Simulation summary

compound, space group, system, method, remark, E_vac − EF [eV]
trigonal PdNiAuIn₂(112̄0), #156, slab thickness = 8.7 Å, BLYP, -, 4.09
cubic Mg₂Rh₆C(111), #225, slab thickness = 9.0 Å, HSE06, -, 4.59
tetragonal Hf₂MoSi₂(100), #127, slab thickness = 9.9 Å, r2SCAN, -, 4.11
monoclinic LaGa₃(010), #12, slab thickness = 10.6 Å, PBEsol, -, 3.79
IrPt₂, -, "(101̄0)-oriented slab, ≈12-Å-thick layer, film plane {211} in the underlying cubic frame, outermost Pt exchanged for Ag", HSE06, -, 4.63
WTaAs3, C2/m, "(001) surface, 8.0 Å film", r²SCAN+SOC, -, 4.60
tetragonal NbCuAl(100), #107, slab thickness = 4.3 Å, r2SCAN, -, 4.01
Ca₃Pd₂Au, -, "(110)-oriented slab, roughly 7 angstroms thick", WC, -, 3.17
tetragonal BaScSn(100), #129, slab thickness = 12.4 Å, r2SCAN, -, 2.95
ScZrBi, -, "(001) film, about 8 Å thick (on the ordered crystal's own axes), with Hf for the outermost Sc", PBEsol, -, 3.60
tetragonal MnAgZn(100), #129, slab thickness = 4.2 Å, PBEsol, doubtful: the cell's symmetry or starting geometry may have kept it from a lower structure, 3.95
hexagonal Nb₄AgSnC₂(112̄0), #187, slab thickness = 7.9 Å, HISS, -, 3.74
tetragonal Fe₅CoNi₄(110), #123, slab thickness = 5.2 Å, HSE06, -, 4.33
Ti3N, R-3c, "(10-10) surface, 4.4 Å film", PBEsol, -, 3.35
Ti4RuAg, P4/mmm, "(110) surface, 8.5 Å film", HSEsol, -, 4.13
CrI₃, -, "Cr-site Mn in a sheet, 1-in-8 replacement", r2SCAN, -, 5.86